DFT results

Calculations on the etch step *RuO2Cl + *Cl → RuO2Cl2(g) (the Ru is an adatom, and takes Cl from the terrace) on Ru(0001) with 4.0 Cl per nm² on its terrace (1.01 nm² cell) with r2SCAN+rVV10 yield a Ru-Cl separation at the saddle point (bond formed in the reaction) of 3.21 Å, a Ru-Cl distance at the transition state, a bond that the reaction breaks, shorter of two of 3.34 Å, a Ru-Cl distance at the transition state, a bond that the reaction breaks, longer of two of 3.42 Å and a lower limit of the imaginary vibrational frequency at the transition state of 100 cm-1.